Calculated properties

Formula  Space group  Theory  Lattice constant a [angstrom]  c lattice constant [angstrom]  ρ_calc [g/cm³]  Nearest-neighbor distance averaged over all atoms [angstrom]  Shortest interatomic distance [angstrom]
La3BiSe2  P-3m1  r²SCAN  4.464  10.82  6.964  3.120  3.091